Crystal, Space group, System, Method, Remark, Result
WS2, -, "sheet, +2% biaxial strain in its plane", GFN1-xTB (tight binding), -, "strain energy per atom 9.266 meV atom⁻¹; average in-plane stress σ2D (+ tensile, − compressive) 2.083 N/m"
rhombohedral ordered In0.5AlGa0.5O3, R3, "+3% biaxial strain in (0001), no Poisson relaxation", PBE+D3, -, "strain energy per atom 27.23 meV atom⁻¹; average in-plane normal stress (+ tensile, − compressive) 13.62 GPa"
monoclinic Mg2ZnCl6, C2/m, under biaxial strain of +2% in the (100) plane, PBE+D3(BJ), -, "strain energy per atom 2.096 meV atom⁻¹; average in-plane normal stress (+ tensile, − compressive) 0.876 GPa"
tetragonal ordered W0.75Mo0.25O3, I4mm, "uniaxial ε_[110] = -2.4%, ε⊥ = 0", r2SCAN, doubtful: two programs disagree under PBEsol, strain energy per atom 9.299 meV atom⁻¹